Compound & Space group & Functional & Lowest optical phonon frequency at Γ (imaginary shown as negative) [1/cm] \\
\hline
IMg2P & R3m & PBE+D3(BJ) & 49.52 \\